First-principles data

crystal  symmetry  case  method  result
trigonal titanium niobium indium boride TiNbInB2  P3m1, No. 156  no spin  GGA-PBE  density ρ 6.86 g/cm³; cohesion energy 6.08 eV/atom; electronic DOS g(EF) 0.39 per eV per atom
tetragonal manganese tin fluoride MnSnF4  I4_1md, No. 109  -  r2SCAN+U+rVV10  ΔEf -2.57 eV/atom